DFT results

Ir7B3 (space group P63mc); r2SCAN; volume: 12 Å³/atom
rhombohedral Ti4MoC4N (space group R-3m, rhombohedral); r2SCAN+rVV10; volume: 10 Å³/atom
Hf5TaC4 (space group C2/m); r2SCAN; volume: 14 Å³/atom
MnFe14Al (space group Cmmm); r2SCAN; volume: 12 Å³/atom